DFT results

Within r²SCAN, ZrPd6Zn (space group P4/mmm) is found to have a states at the Fermi level of 0.68 per eV per atom. PdCu6Zn2 (space group Immm) was studied in r²SCAN, where its states at the Fermi level equals 0.31 per eV per atom. Ga₂Rh₃Mg (space group P4/mmm) was studied in r²SCAN, where its states at the Fermi level equals 0.21 per eV per atom. Within r²SCAN, Ru₂Mo (space group C2/m) is found to have a states at the Fermi level of 0.75 per eV per atom.